Computed values

Compound & Case & Theory & m(AlBr) within the atomic spheres at t = 23.44 fs [μ_B] & m(AlBr) within the atomic spheres at t = 46.82 fs [μ_B] & m(AlBr) within the atomic spheres at t = 74.09 fs [μ_B] & m(AlBr) within the atomic spheres at t = 105.25 fs [μ_B] & m(AlBr) within the atomic spheres at t = 152 fs [μ_B] & m(AlBr) within the atomic spheres at t = 222.13 fs [μ_B] \\
\hline
initially bare Al(111), then modified (added Br: 3.6 per nm²) & recoil ejection of AlBr from the surface, kick along the outward normal to the group AlBr as a whole, which has 6 Al-Al bonds to the surface and whose Al lies 2.35 Å below the highest atom, 0.83 nm² cell at 0 K, one trajectory after a recoil of 2.862 eV & r2SCAN molecular dynamics & 0.00 & 0.00 & 0.00 & 0.00 & 0.00 & 0.00 \\